DFT results

Sn2Mg (#12) / r2SCAN+D3(BJ)-ATM / DOS within ~0.2 eV of EF 0.487 states/eV per atom / average Fermi velocity 11.33 10⁵ m/s
Ga2SbS4 (#87) / DFT-r2SCAN (remark: doubtful: a missing or small moment may come from starting with too little spin, or none) / DOS within ~0.2 eV of EF 0.652 states/eV per atom
Ir2TaZr (#6) / DFT (LDA) / DOS within ~0.2 eV of EF 0.644 states/eV per atom / average Fermi velocity 3.846 10⁵ m/s
AgSbSe (#31) / r2SCAN+rVV10 / DOS within ~0.2 eV of EF 0.333 states/eV per atom
InSbO2 (P63/mmc) / DFT-HSE06 / DOS within ~0.2 eV of EF 0.139 states/eV per atom
SnGe3C2 (Cm), at 2 GPa / DFT-r2SCAN / DOS within ~0.2 eV of EF 0.262 states/eV per atom
Ti2Mo (C2/m) / DFT-PBEsol / DOS within ~0.2 eV of EF 1.414 states/eV per atom / average Fermi velocity 2.726 10⁵ m/s / orientationally averaged unscreened plasma frequency 4.842 eV / ρ × λ (directional average) 7.392 10⁻¹⁶ Ω m²
ordered TiRh2Si0.5Ge0.5 (#65), (001) plane strained biaxially by +1.5% / OFR2 / DOS within ~0.2 eV of EF 0.364 states/eV per atom / strain energy per atom 9.130 meV/atom / avg. in-plane stress (+ = tension) 7.004 GPa
ZnZrSi (#187) / HISS / DOS within ~0.2 eV of EF 0.111 states/eV per atom
SnPd2Ag (#99) / WC / DOS within ~0.2 eV of EF 0.507 states/eV per atom
ordered Ga1.5Al0.5NAs (#160), in the unit cell of Ga3AlN2P2 / DFT-HSE06 / DOS within ~0.2 eV of EF 0.074 states/eV per atom
TaRu5 (P-62m) / DFT-r2SCAN / DOS within ~0.2 eV of EF 1.014 states/eV per atom
GaMoNbSc (#99) / DFT (LDA) / DOS within ~0.2 eV of EF 0.687 states/eV per atom / average Fermi velocity 3.092 10⁵ m/s
In2B3P5 (#44), in the unit cell of Ga2B3P5 / DFT (LDA) / DOS within ~0.2 eV of EF 0.065 states/eV per atom
NiCo2Si3 (#12) / HISS+SOC / DOS within ~0.2 eV of EF 0.284 states/eV per atom
AgCuSc2 (#123) / DFT-PBEsol (remark: doubtful) / DOS within ~0.2 eV of EF 0.755 states/eV per atom / average Fermi velocity 3.678 10⁵ m/s
Ti2SSeTe2 (P3m1), -3.6% biaxial strain in the (0001) plane, other dimensions held / DFT-HSE06 / DOS within ~0.2 eV of EF 0.319 states/eV per atom
PtTa5 (#65) / rev-vdW-DF2 / DOS within ~0.2 eV of EF 0.788 states/eV per atom
GaPtCa2O6 (#148), at 12 gigapascals / DFT-HSE06 / DOS within ~0.2 eV of EF 0.265 states/eV per atom
In6Ir (#123), at 3 gigapascals / DFT-PBEsol (remark: doubtful) / DOS within ~0.2 eV of EF 0.442 states/eV per atom
HfTaSi2CGe3 (Cm) / DFT-PBEsol / DOS within ~0.2 eV of EF 0.398 states/eV per atom / Hill shear modulus 28.72 GPa / Hill-averaged Young's modulus 79.09 GPa / Poisson's ratio νH in the Hill approximation 0.377 / polycrystalline longitudinal sound velocity 4.421 km/s / speed of sound (shear waves, polycrystal) 1.964 km/s
InWHf2 (#123) / optB88-vdW / DOS within ~0.2 eV of EF 0.528 states/eV per atom / average Fermi velocity 4.466 10⁵ m/s
Ga3Zn2La (#191) / LAK / DOS within ~0.2 eV of EF 0.389 states/eV per atom
FeRuSrB2 (#119) / DFT-r2SCAN / DOS within ~0.2 eV of EF 0.225 states/eV per atom / spin polarization near EF -60.12 % / highest spin magnetic moment among all atomic sites 1.944 μB
yttrium disilicide (YSi2) (#139) / DFT-PBEsol / DOS within ~0.2 eV of EF 0.387 states/eV per atom / average Fermi velocity 7.367 10⁵ m/s
C54 titanium disilicide, (010)-plane biaxial strain: +2%, cell clamped out of plane / TASK / DOS within ~0.2 eV of EF 0.335 states/eV per atom
PbNiFe2 (#216) / r2SCAN+rVV10 / DOS within ~0.2 eV of EF 0.478 states/eV per atom / average Fermi velocity 4.954 10⁵ m/s / spin polarization near EF -27.36 % / highest spin magnetic moment among all atomic sites 3.030 μB
ZnCaPN (#129), in the unit cell of CaNiPN / revTPSS / DOS within ~0.2 eV of EF 0.188 states/eV per atom
GaAuNi2 (#123) / DFT-HSE06 / DOS within ~0.2 eV of EF 0.179 states/eV per atom / average Fermi velocity 4.304 10⁵ m/s / Hill shear modulus 75.10 GPa / Hill-averaged Young's modulus 197.4 GPa / C11 258.8 GPa / C12 116.7 GPa
Ta3Cu (P4/mmm) / DFT-r2SCAN / DOS within ~0.2 eV of EF 0.891 states/eV per atom / average Fermi velocity 3.647 10⁵ m/s
dicobalt silicide (Co2Si) (#225), (001) plane strained biaxially by +2% / OFR2 / DOS within ~0.2 eV of EF 1.378 states/eV per atom / average Fermi velocity 3.062 10⁵ m/s / spin polarization near EF -36.19 % / highest spin magnetic moment among all atomic sites 0.236 μB / strain energy per atom 8.192 meV/atom / avg. in-plane stress (+ = tension) 5.956 GPa
InAu3 (#139) / DFT-PBEsol / DOS within ~0.2 eV of EF 0.305 states/eV per atom / average Fermi velocity 10.89 10⁵ m/s / orientationally averaged unscreened plasma frequency 7.575 eV / intraband plasma frequency ωp (E ∥ ab) 7.904 eV / ħω_p,c 6.872 eV / ρ × λ (directional average) 10.50 10⁻¹⁶ Ω m²